formula; symmetry; system; method; remark; result
SrBi2O6; P-31m; H_{i} defect, at the chemical potentials of the host's decomposition phases; r²SCAN with HSE06 band edges; further charges may be stable; E_f(q = +1, EF = E_VBM) -1.96 eV
(110)-oriented C15 NbCo2 surface; -; outermost layer Co, subsurface NbCo; DFT-r2SCAN; -; electron work function 4.55 eV